HgGaAlO4 (mercury gallium aluminum oxide) (R3m, #160), (11-20) surface, 6.3 Å thick; PBEsol; mean distance to the nearest neighbour: 1.880 Å; distance between the film's outermost nuclei: 6.522 Å; shortest distance between two atoms: 1.819 Å